Computed values

Task: estimate the r²SCAN on HSE06 geometries result for the iron–beryllium complex (Fe_{Ga}–Be_{Ga}) in α-gallium(III) nitride (charge 0, spin 3, about C1 symmetry, nucleus: Ga with 4 N at 1.93 to 1.95 Å, 4.5 Å from the atom with the most spin) (remark: a state with opposed spins is lower; not HSE06's ground state; the isotropic part lacks core polarization; in a test radical the isotropic part was over 25% off the all-electron value).
Answer: isotropic ⁶⁹Ga hyperfine coupling a -16.3 MHz and axial ⁶⁹Ga hyperfine coupling b (A∥ = a + 2b) 0.25 MHz

Task: estimate the r²SCAN result for an O atom (bonded to 3 In; 2.62 Å from the defect) at an O vacancy (charge +2; the missing O was bonded to 2 In and 1 Zn; nearest metals Zn at 2.2 Å, In at 2.3 Å, In at 2.9 Å, Ga at 3.0 Å and In at 3.6 Å) in amorphous indium gallium zinc oxide with an atomic ratio of In:Ga:Zn = 10:1:1 (remark: such values missed their lab check; a learned potential made the glass).
Answer: quadrupole coupling C_Q of ¹⁷O -4.83 MHz and field-gradient asymmetry η 0.72

Task: estimate the DD-PBE0 on HSE06 geometries result for interstitial carbon neighboring a vanadium dopant on a silicon site in 4H-silicon carbide (No. 186) (4H polytype, charge +2, spin 1/2, on the quasi-cubic site of Si, about Cs symmetry, nucleus: Si with 4 C at 1.87 to 1.88 Å, 3.27 Å from the atom with the most spin, mean of 2 alike) (remark: the isotropic part lacks core polarization).
Answer: isotropic ²⁹Si hyperfine coupling a -18.2 MHz and axial ²⁹Si hyperfine coupling b (A∥ = a + 2b) -1.72 MHz

Task: estimate the ωB97X-D3(BJ) result for gaseous Cr(CO)4(N2)⁺ (quartet, cation of: tetracarbonyl(dinitrogen)chromium) (remark: a ground state's spin is unsure).
Answer: zero-point energy 1.048 eV

Task: estimate the r²SCAN molecular dynamics result for the N PKA in disilicon dinitride oxide (sinoite structure with c < b < a, coordination 3 Si, 200-atom supercell at 0 K, recoil ≈3° away from [010], 26° from the nearest bond vector, path missing the N atom 2.8 Å ahead by 0.6 Å).
Answer: farthest excursion of the struck atom (after a recoil of 29.7 eV) 3.54 Å

Q: What does r²SCAN on HSE06 geometries give for Ga on As's site next to a vacancy of As in zinc-blende GaAs (F-43m) (charge +2, spin 1/2, about Cs symmetry, nucleus: Ga with 1 Ga at 2.45 Å and 3 As at 2.47 to 2.50 Å, 2.45 Å from the atom with the most spin) (remark: probably depends on the cell's size)?
A: The net spin on the atom (in its Voronoi cell) is 0.002 electrons.

Q: What does binary-encounter-Bethe (BEB) theory on G0W0 levels//ωB97X-D3(BJ) give for gaseous MoBr5 (name: molybdenum pentabromide) (remark: not checked against measurements)?
A: The total electron-impact ionization cross section at 10 eV is 0.158 Å², the total electron-impact ionization cross section at 12 eV is 1.86 Å², the total electron-impact ionization cross section at 15 eV is 6.51 Å², the total electron-impact ionization cross section at 20 eV is 13.5 Å², the total electron-impact ionization cross section at 30 eV is 21.5 Å² and the total electron-impact ionization cross section at 50 eV is 26.6 Å².

Q: What does G0W0@ωB97X-D3(BJ)//ωB97X-D3(BJ) give for gaseous TeEtF (name: ethylfluorotellurium) (remark: not checked against measurements)?
A: The binding energy of occupied level 2 (counted from the highest, with levels of like energy grouped) is 10.9 eV, the binding energy of occupied level 3 (counted from the highest, with levels of like energy grouped) is 13.2 eV, the binding energy of occupied level 4 (counted from the highest, with levels of like energy grouped) is 13.7 eV, the binding energy of occupied level 5 (counted from the highest, with levels of like energy grouped) is 14.4 eV, the binding energy of occupied level 6 (counted from the highest, with levels of like energy grouped) is 14.5 eV and the binding energy of occupied level 7 (counted from the highest, with levels of like energy grouped) is 15.4 eV.

Q: What does HSE give for O-vacancy defect near the interface between HfO₂ and Si(001) (1.1 Å into the amorphous HfO2 from interface 1, the upper (001) face of Si against HfO2, total charge 0, reaction: the O vacancy + H2 → 2 H on its cations) (remark: one path at one site in one model; the bonds that change differ from those named; an end point may not be fully relaxed; more than one step, with one saddle converged; the path dips below its end; not checked against measurements)?
A: The reverse barrier is 1.06 eV.

Task: estimate the HSE result for the tungsten–strontium complex (W_{Hf}–Sr_{Hf}) in monoclinic hafnia (No. 14) (charge -1, spin 1/2, about C1 symmetry, nucleus: O with 3 Hf at 2.08 to 2.37 Å, 1 W at 2.23 Å and 1 O at 2.33 Å, 2.23 Å from the atom with the most spin).
Answer: principal ¹⁷O hyperfine value (smallest in size) 0.56 MHz, principal ¹⁷O hyperfine value (middle in size) 2.88 MHz, principal ¹⁷O hyperfine value (largest in size) -7.66 MHz and core-polarization part of the isotropic ¹⁷O hyperfine coupling 0.85 MHz

Task: estimate the rev-vdW-DF2 result for *CH₃OH → *CH₂OH + *H on CO*-precovered Ir(111), 3.9 CO* nm⁻² (supercell area of 1.03 nm²) (remark: not checked against measurements).
Answer: reaction energy (each species adsorbed separately) -0.05 eV

Q: What does ωB97M-V/SMD//B3LYP-D4 give for intermediate 2 of the aqueous In(OH)₂(H₂O)-NH₂ + H₃PO₄ reaction (In-N bond breaking, cluster model of InN) (3 further explicit waters, etchant at 1 mol/L, a path on which the metal first binds the new group; at this point: with the bond whole and a new group other than water on the metal)?
A: The In-N Wiberg bond order (bond to the leaving group) is 0.36, the intrinsic atomic orbital charge on the central In is 1.57 e and the intrinsic atomic orbital charge on the leaving N is -0.81 e.

Task: estimate the HSE06 on r²SCAN geometries result for an O atom (bonded to 3 Ga; 3.26 Å from the defect) at an O vacancy (charge 0; the missing O was bonded to 2 Ga and 1 Zn; nearest metals Ga at 1.2 Å, Ga at 1.6 Å, Zn at 2.5 Å, Ga at 3.1 Å and Ga at 3.3 Å) in amorphous gallium zinc oxide with an atomic Ga:Zn ratio of 5:1 (remark: such values missed their lab check; a learned potential made the glass).
Answer: quadrupole coupling C_Q of ¹⁷O 6.02 MHz

Task: estimate the ωB97M-V//ωB97X-D3(BJ) result for the gas-phase oxidative addition of CH₄ to Co(CH₂CHCH₂)(CO)₂ to form CoH(CH₂CHCH₂)(CH₃)(CO)₂ (remark: this method missed its lab check on activation energies).
Answer: activation enthalpy at 298 K (from separated reactants, singlet path) 120.2 kJ/mol

Task: estimate the HSE06 on r²SCAN geometries result for an O atom (bonded to 1 Ga and 2 Zn at 1.80 to 1.98 Å) in amorphous indium gallium zinc oxide with an atomic ratio of In:Ga:Zn = 1:3:2 (quenched, defect-free, sample ID 8) (remark: such values missed their lab check; a learned potential made the glass).
Answer: quadrupole coupling C_Q of ¹⁷O 4.65 MHz

Q: What does rev-vdW-DF2 give for the reaction chd* → cyclo[CH2CHCHCHCHCH]* + H* on Ru(0001) precovered with 0.6 cymene per nm² (1.59 nm² cell, chd: 1,3-cyclohexadiene, cymene: p-cymene) (remark: this method missed its lab check on clean surfaces' barriers; the top lies below the separated reactants or products)?
A: The activation barrier from the adsorbed reactant is -0.04 eV.